Q: What does rev-vdW-DF2 give for the surface reaction Al(Me-amd)(CH3)(ads) → Al(Me-amd)(ads) + CH3(ads) on RhAl(110) (Al/Rh termination) (Me-amd: N,N'-dimethylacetamidinate) (remark: this method missed its lab check)?
A: The reaction barrier measured from the adsorbed reactant is 0.73 eV.

Q: What does r2SCAN+rVV10 give for vacancy-compensated Al-doped Pca2₁ HfO2 (Al on 6.25% of cation sites, vacancies on 1.56% of O sites) with the dopants filling adjacent cation planes normal to b in turn (fully relaxed (zero stress), Hf30Al2O63 supercell, single ferroelectric domain, Voigt axes 1 ∥ long lattice vector and 3 ∥ P counted from fluorite) (remark: not checked against measurements)?
A: The elastic constant C44 is 86 GPa, the elastic constant C55 is 73 GPa and the elastic constant C66 is 116 GPa.

Task: estimate the PBEsol with a finer k-mesh on r2SCAN+rVV10 geometries result for a short-circuited Ru(0001)/wurtzite AlN(0001)/Ru(0001) capacitor (10 cation planes thick, hcp Ru strained to fit the film, abrupt single-domain model) (remark: the same calculation in HSE06 missed its lab check; sensitive to the k-mesh).
Answer: n-type SBH (polarization away from the interface) 2.55 eV, electron barrier Φe at the interface with positive bound polarization charge 2.69 eV, Schottky barrier for holes ΦBp (P away from the contact) 1.67 eV and φBp at the interface where P points from the film into the electrode 1.54 eV

Q: What does PBE0-D3(BJ)//ωB97X-D3(BJ) give for Ni–CO bond cleavage in gas-phase Ni(CO) (remark: not checked against measurements; the double hybrid and the other functionals disagree)?
A: The energy required to break the bond at T = 0 K is 1.39 eV.

Task: estimate the optB88-vdW//r2SCAN+rVV10 result for an inhibitor layer of methanethiol (bound by MeSH → CH3S* + ½ H2) on clean TiN(100) surface (supercell area of 1.78 nm²) (remark: r2SCAN+rVV10 missed its lab check on layers' densities and losses; its electronic state is in doubt).
Answer: reaction energy per molecule for raising the grafting density from 3.9 to 5 nm⁻² -1.19 eV, reaction energy per molecule for raising the grafting density from 5 to 5.6 nm⁻² -1.10 eV, reaction energy per molecule for raising the grafting density from 5.6 to 6.2 nm⁻² -0.48 eV and reaction energy per molecule for raising the grafting density from 6.2 to 6.7 nm⁻² -0.24 eV

Q: What does DFT (LDA) give for (Bi, Na) co-doped SrTiO3 perovskite (1 Bi and 1 Na on Sr sites per 4 f.u.) (lowest-energy configuration found, zero stress, space group Pm) (remark: not checked against measurements)?
A: The computed energy band gap is 2.2 eV.

Task: estimate the HISS result for P on Si's site with added H near the interface of SiO2 on Si(001) (3.7 Å into the Si from interface 1) (remark: one site in one model; the same calculation in HSE06 missed its lab check).
Answer: ε(+2/0) − E_VBM, Si 0.39 eV

Task: estimate the transition-state theory on HSE06-D3(BJ)//r2SCAN+rVV10 result for the reaction GeH2* → Ge* + H2(g) (elimination from an adsorbed fragment; the group's H leaves with one of its own H atoms) bridging neighbouring atoms of two dimers in one row (Si and Si) on otherwise H-covered Si(001)-2×1 (2.36 nm² cell) (remark: not checked against measurements).
Answer: lg(k/s⁻¹) at 400 °C 1.6, lg(k/s⁻¹) at 600 °C 4.4, lg(k/s⁻¹) at 800 °C 6.2 and lg(k/s⁻¹) at 1000 °C 7.4

Task: estimate the scalar-relativistic MP2 result for an isolated pair of neutral Y and W atoms (lowest electronic state found, spin-unrestricted) (remark: less sure, as one determinant describes the pair poorly; unlike r2SCAN's).
Answer: number of spin-up minus spin-down electrons with the atoms 2 Å apart 1

Task: estimate the transition-state theory on r2SCAN+rVV10 (no better than guessing on published processes) result for the initial uptake of HfI4 after the inhibitor butanal (100 Pa; a full layer wherever it stays) on bare Ru(0001) surface relative to amorphous SiO2 with 4.1 OH nm⁻² (gas-phase precursor at a pressure of 10 Pa) (remark: this method missed its lab check on sticking probabilities; first steps on ideal surfaces, not a film's selectivity; one patch of a glass that a learned potential made; the limits are for a further step that takes 1 s or no time; the reference surface relaxed to a lower form; the slab has a lower form; this approach missed its lab check on selectivity; uptake on Ru(0001) is rough).
Answer: lower bound on the base-10 logarithm of the uptake rate on Ru(0001) relative to SiO2 at 350 °C -4.4 and upper limit of log10 of the uptake rate on Ru(0001) over that on SiO2 at 350 °C -3.2

Task: estimate the RPBE//rev-vdW-DF2 result for an adlayer of atomic O on Ir(111) (1.03 nm² cell) (remark: the surface itself rearranges).
Answer: adlayer formation energy per adsorbate at 15.5/nm², with gas-phase O2 as the reference state -0.65 eV

Q: What does r2SCAN+rVV10 give for MoO2Cl2 adsorbed on a full inhibitor layer of acetic acid (bound by AcOH → C2H3O2* + ½ H2; 7.6 per nm²), less one molecule per cell, on bare Ru(0001) (1.57 nm² cell) (remark: not checked against measurements; the adsorbed precursor is ionized, so this holds only at about one per cell)?
A: The molecular adsorption energy, E(surface + molecule) − E(surface) − E(molecule) is -0.69 eV.

Q: What does HSE06 on r2SCAN geometries give for an In atom (bonded to 5 O; to 6 O without the defect; 3.60 Å from the defect) at an O vacancy (charge +2; the missing O was bonded to 1 In and 2 Ga; nearest metals Ga at 2.1 Å, In at 2.4 Å, Ga at 2.6 Å, In at 3.3 Å and In at 3.3 Å) in amorphous InGaO_x (In/Ga = 2/1) (remark: such values missed their lab check, which had only other elements; a learned potential made the glass)?
A: The ¹¹⁵In NQCC (C_Q) is -377 MHz.

Task: estimate the rev-vdW-DF2 result for F in place of one Si atom 5.3 Å below the Si-terminated ZrSi2(021) surface (axes c < a < b).
Answer: height of the fluorine atom over the uppermost atoms of the pristine surface -4.92 Å, F displacement from the ideal lattice site 0.76 Å, shortest F–Zr distance 2.26 Å, partial charge on F from Bader analysis -0.81 e and largest host-lattice atomic displacement u_max 0.14 Å

Task: estimate the DFT-r2SCAN result for a Zn vacancy defect in InGaZnO4 (space group No. 10) (Ga/Zn row ordering, q = -2) (remark: such values missed their lab check, which had only other elements).
Answer: defect-induced change in the 2p binding energy of one zinc atom 3.1 Å from the center of the defect (initial-state model, relative to the perfect crystal) -0.89 eV, initial-state Ga 2p core-level binding-energy shift relative to the perfect crystal, averaged over 2 atoms 3.1 Å from the defect center -0.95 eV, initial-state Zn 2p core-level binding-energy shift relative to the perfect crystal, averaged over 2 atoms 3.2 Å from the defect center -0.72 eV, initial-state Ga 2p core-level binding-energy shift relative to the perfect crystal, averaged over 4 atoms 3.3 Å from the defect center -0.77 eV and initial-state In 3d core-level binding-energy shift relative to the perfect crystal, averaged over 2 atoms 3.5 Å from the defect center -0.67 eV

Q: What does harmonic transition-state theory on r2SCAN+rVV10//rev-vdW-DF2 give for the bond scission of adsorbed CH2C(CH2)O that gives CH2C(CH)O* and H* on copper (111) (remark: the same calculation in rev-vdW-DF2 missed its lab check on barriers)?
A: The log₁₀ of the forward rate constant kf (s⁻¹) at 200 °C is -2.6, the log₁₀ of the forward rate constant kf (s⁻¹) at 300 °C is 0.1, the log₁₀ of the forward rate constant kf (s⁻¹) at 400 °C is 2.0 and the 300 °C reverse rate constant per site at unit coverages, log10(k/s⁻¹) is 7.5.

Task: estimate the r2SCAN + T-matrix and Boltzmann transport result for Er replacing Ga in monoclinic Ga2O3 (octahedral Ga site, neutral charge state, directionally averaged) (remark: this method missed its lab check).
Answer: κL at room temperature with 1 × 10¹⁷ defects/cm³ 18.7 W/mK, lattice component of the thermal conductivity at room temperature with 1 × 10¹⁸ defects per cm³ 18.6 W/mK, κL at room temperature with 1 × 10¹⁹ defects/cm³ 17.7 W/mK, lattice contribution to the thermal conductivity at room temperature with 1 × 10²⁰ defects per cm³ 14.0 W/mK and phonon thermal conductivity at room temperature and a defect density of 1 × 10²¹ cm⁻³ 7.66 W/mK

Q: What does optB88-vdW on rev-vdW-DF2 geometries give for an ordered monolayer of the phosphonic acid C2H7O3P (R-PO(OH)2 → RPO3H* + H*, R = ethyl, H* on a surface anion) on bare Cu2O(111) (remark: this kind of calculation missed its lab check; a non-stoichiometric surface may be more stable; at one density or more, not every molecule is bonded to the surface; at one density or more, protons moved, so the layer isn't quite the equation's product; at one density or more, includes a rearrangement of the surface)?
A: The surface density that minimises the energy per molecule, of the two values 3.23 and 4.84 is 3.23 molecules/nm².

Task: estimate the DD-PBE0 result for N on O's site in amorphous In-Ga-Zn oxide (In:Ga:Zn = 2:3:1) (at an O site originally bonded to Ga at 1.95 Å, Ga at 2.12 Å, In at 2.13 Å, In at 2.30 Å, Fermi level at the conduction band minimum, against ½N2 and ½O2) (remark: a learned potential made the glass; not checked against measurements, and a related check on crystals missed; a single hole may be bound too weakly; one site in one model).
Answer: defect formation energy, q = 0 4.78 eV

Q: What does LAK on r2SCAN geometries give for a Ga atom (bonded to 5 O; 3.61 Å from the defect) at an O vacancy (charge 0; the missing O was bonded to 1 In and 3 Ga; nearest metals In at 1.8 Å, Ga at 1.9 Å, Ga at 2.3 Å, Ga at 2.3 Å and Ga at 3.2 Å) in amorphous In-Ga oxide (In:Ga = 1:2) (remark: such values missed their lab check; a learned potential made the glass)?
A: The C_Q (e²qQ/h) of ⁷¹Ga is -18.8 MHz.

Task: estimate the DFT-r2SCAN result for an O atom (of a hydroxyl; neighbours In at 2.25 Å (which has 5 O), In at 2.31 Å (5 O), In at 2.50 Å (5 O); H at 0.973 Å; 0.97 Å from the defect) at interstitial H (charge -1; as a hydroxyl; nearest metals In at 2.6 Å, Zn at 2.6 Å, In at 2.6 Å, Zn at 2.7 Å and In at 2.9 Å) in amorphous InZnO_x (In/Zn = 1/1) (remark: such values missed their lab check; a learned potential made the glass; it may ionize in a larger cell; metals trap two of the electrons, and in HSE06 such forms are almost never as stable as charge +1).
Answer: oxygen-17 quadrupolar coupling C_Q -6.24 MHz and quadrupolar asymmetry parameter ηQ 0.46

Q: What does ωB97M-V//ωB97X-D3(BJ) give for the gas-phase ion-pair formation e⁻ + Ti(NEt2)2 → Ti(NEt2)⁻ + NEt2⁺ (rearranged) + e⁻ (remark: not checked against measurements)?
A: The 0 K thermochemical threshold energy is 7.82 eV.

Q: What does DFT-HSE06 give for H interstitial near the amorphous HfO2/amorphous InGaZnO4 interface (3.3 Å inside a-HfO2 from interface 2, coordinated by 1 O (q = +1) or by 1 Hf and 1 In (q = -1)) (remark: one site in one model)?
A: The total spin magnetisation in charge state +1 is 0.00 Bohr magnetons, the nearest-neighbor distance of the H atom, to O, charge state +1 is 0.974 Å and the partial charge of the hydrogen atom from intrinsic atomic orbitals, charge state +1 is 0.39 e.

Task: estimate the optB88-vdW//rev-vdW-DF2 result for the reaction Ru(cyclo[CCHCHCHCHCH])* → Ru* + cyclo[CCHCHCHCHCH]* on Ru/Si-terminated CsCl-type RuSi(110) (remark: the same calculation in rev-vdW-DF2 missed its lab check).
Answer: reaction barrier measured from the adsorbed reactant 1.05 eV